Task: estimate the RPBE on r²SCAN geometries result for the neutral v_Hf defect in hafnium carbide (space group Fm-3m, no. 225) (rich limits from the elemental reference phases or the onset of spontaneous vacancy formation, neglecting secondary compound phases) (remark: not checked against measurements; the vacancy reconstructs).
Answer: defect formation energy (Hf-rich) 7.36 eV and defect formation energy (C-rich) 6.24 eV

Q: What does ωB97M-V//ωB97X-D3(BJ) give for the gas-phase dissociation Sc(NH2)(OiPr)2⁺ → Sc(NH2)(OiPr) + OiPr⁺ (rearranged) (remark: not checked against measurements)?
A: The D(0 K) is 2.47 eV.

Task: estimate the optB86b-vdW on r²SCAN geometries result for vacancy-mediated migration of Os in cobalt disilicide (space group Fm-3m, no. 225) (substituting for Co, as a complex with a vacant Co site) (remark: not checked against measurements; an upper bound; activation energies built on it missed their lab check).
Answer: Em (3D) 2.10 eV and E_saddle,max (solute hops) − E_min (solute–vacancy pair) 1.60 eV

Q: What does binary-encounter-Bethe (BEB) theory on G0W0 levels//ωB97X-D3(BJ) give for gaseous Nb(O)H2 (name: dihydridooxoniobium) (remark: not checked against measurements)?
A: The total electron impact ionisation cross-section at 10 eV is 0.144 Å², the total electron impact ionisation cross-section at 12 eV is 0.529 Å², the total electron impact ionisation cross-section at 15 eV is 1.79 Å², the total electron impact ionisation cross-section at 20 eV is 3.70 Å², the total electron impact ionisation cross-section at 30 eV is 5.90 Å² and the total electron impact ionisation cross-section at 50 eV is 7.48 Å².

Q: What does rev-vdW-DF2//r²SCAN+rVV10 give for the reaction WF6 → WF5* + F* (dissociative adsorption) on clean α-quartz SiO2(0001) terminated with Si–O–Si bridges (A_cell = 1.44 nm²) (remark: not checked against measurements; another bond may react more easily; may be largely strain)?
A: The final-state energy referenced to the separated reactants is 2.30 eV.

Task: estimate the r²SCAN+rVV10 result for a surface Si atom (bonded to 3 C, and to S of the adsorbate; 0.1 Å above the adsorbate-free surface's top heavy atom) beside reacted H2S (split into SH (on Si) and H (on C)) on non-passivated (11-20) surface of 4H-SiC (coverage 0.93 × 10¹⁴ cm⁻²) (remark: other products may be lower).
Answer: shortest Si–C bond 1.82 Å, d_max(Si–C) 1.92 Å and d(Si–S_ads) 2.14 Å

Q: What does GGA-PBEsol give for Cu substituting for Ti at the Σ13 (510)[001] symmetric tilt grain boundary in rock-salt TiN (1 solute atom per 0.91 nm²) (remark: not checked against measurements)?
A: The free-surface minus interface segregation energy per solute atom (Rice-Wang, negative = embrittling), with the most stable site on either fracture surface is -0.68 eV.

Q: What does r²SCAN+rVV10 on r²SCAN geometries give for an extra Co atom in amorphous MgSiO3 (charge -1, Fermi level at mid-gap, mean over cells' lowest sites) (remark: not checked against measurements; a learned potential made the glass; the glass settled further in some cells)?
A: The formation energy in the Co-rich limit (bulk Co reference) is 3.83 eV and the solution energy referenced to the isolated Co atom is -1.06 eV.